Simulation summary

Within r2SCAN meta-GGA, Sb at the Ga position in corundum-type Ga₂O₃ (in the q = +2 charge state) is found to have a Sb–O interatomic distance (3 closest O neighbours) of 1.95 Å, a force constant k of the Sb–O stretch (3 nearest O atoms) of 14.7 eV/Å², a Sb–O distance (4th to 6th nearest O atoms) of 2.02 Å and a Sb–O stretching force constant for the 4th to 6th nearest O atoms of 9.4 eV/Å².
Within r2SCAN meta-GGA, Sb at the Al position in alpha-Al₂O₃ (electrically neutral) is found to have a Sb–O interatomic distance (3 closest O neighbours) of 2.11 Å, a force constant k of the Sb–O stretch (3 nearest O atoms) of 7.3 eV/Å², a Sb–O distance (4th to 6th nearest O atoms) of 2.24 Å and a Sb–O stretching force constant for the 4th to 6th nearest O atoms of 2.5 eV/Å².